Calculated properties

Q: What does PBE0-D3(BJ)//ωB97X-D3(BJ) give for the reactant complex of the gas-phase reaction Al(CH3CH(CH3)O)(CH3)2 + SiH3NHSiH3 → Al(N(SiH3)2)(CH3)2 + CH3CH(CH3)OH (singlet; second reactant: a molecular model of an imide bridge; surface modeled: silicon nitride) (remark: not checked against measurements)?
A: The H − H(separated reactants) at 298 K is -72.9 kJ/mol.